compound	symmetry	case	functional	remark	unrelaxed work of separation (both surfaces combined) [J/m^2]	ideal cleavage strength (rigid separation, estimated at the opening where the r2SCAN stress peaks) [GPa]
dimolybdenum carbide (Mo2C)	#60	decohesion between adjacent (100) planes, ζ-Fe2N type, a < c < b, in-plane cut sharing one layer's atoms between the two slabs, C/C terminations	r2SCAN+rVV10 on r2SCAN geometries	not checked against measurements; this cut was chosen for its relaxed work, and a flat one may break fewer bonds	7.82	51.2